{"formula": "In3Fe2La12", "sg": "No. 139", "xc": "DFT (r2SCAN)", "shortest Fe–Fe distance [Å]": 2.38, "nearest-neighbour bond length d(La–Fe) [Å]": 3.05, "nearest-neighbour bond length d(La–In) [Å]": 3.36}
{"formula": "BiCrMg14", "sg": "No. 38", "xc": "DFT (r2SCAN)", "shortest Mg–Mg distance [Å]": 3.10, "nearest-neighbour bond length d(Mg–Cr) [Å]": 3.12, "nearest-neighbour bond length d(Mg–Bi) [Å]": 3.15}
{"formula": "In11PdLa3", "sg": "No. 123", "xc": "DFT (r2SCAN)", "nearest-neighbour bond length d(Pd–In) [Å]": 2.81, "shortest In–In distance [Å]": 2.99, "nearest-neighbour bond length d(La–In) [Å]": 3.32}
{"formula": "PbCl2-type BaBrCl", "sg": "No. 62", "xc": "r2SCAN+rVV10", "nearest-neighbour bond length d(Ba–Cl) [Å]": 3.09, "nearest-neighbour bond length d(Ba–Br) [Å]": 3.38}
{"formula": "NiCu2F9", "sg": "No. 5", "xc": "r2SCAN+U", "nearest-neighbour bond length d(Cu–F) [Å]": 1.86, "nearest-neighbour bond length d(Ni–F) [Å]": 1.86}
{"formula": "RbBa(CO3)2", "sg": "C2/c", "xc": "DFT (r2SCAN)", "nearest-neighbour bond length d(C–O) [Å]": 1.27, "nearest-neighbour bond length d(Ba–O) [Å]": 2.68, "nearest-neighbour bond length d(Rb–O) [Å]": 2.99}
{"formula": "SnK2S6O21", "sg": "No. 147", "xc": "DFT (r2SCAN)", "nearest-neighbour bond length d(S–O) [Å]": 1.42, "nearest-neighbour bond length d(Sn–O) [Å]": 2.04, "nearest-neighbour bond length d(K–O) [Å]": 2.73}
{"formula": "SbAs", "sg": "No. 12", "xc": "r2SCAN+rVV10", "shortest As–As distance [Å]": 2.45, "nearest-neighbour bond length d(Sb–As) [Å]": 2.69}
{"formula": "Ga2La2Te", "sg": "No. 166", "xc": "r2SCAN+rVV10", "shortest Ga–Ga distance [Å]": 2.57, "nearest-neighbour bond length d(La–Ga) [Å]": 3.14, "nearest-neighbour bond length d(La–Te) [Å]": 3.25}
{"formula": "AcBaPSe", "sg": "No. 160", "xc": "r2SCAN+rVV10", "nearest-neighbour bond length d(Ac–P) [Å]": 3.06, "nearest-neighbour bond length d(Ac–Se) [Å]": 3.25, "nearest-neighbour bond length d(Ba–P) [Å]": 3.28}
{"formula": "Al3MnTi3Ge2", "sg": "No. 189", "xc": "DFT (r2SCAN)", "nearest-neighbour bond length d(Mn–Al) [Å]": 2.47, "nearest-neighbour bond length d(Al–Ge) [Å]": 2.52, "nearest-neighbour bond length d(Ti–Mn) [Å]": 2.59}
{"formula": "CaLa2Zn8", "sg": "Immm", "xc": "DFT (r2SCAN)", "shortest Zn–Zn distance [Å]": 2.49, "nearest-neighbour bond length d(Ca–Zn) [Å]": 3.12, "nearest-neighbour bond length d(La–Zn) [Å]": 3.12}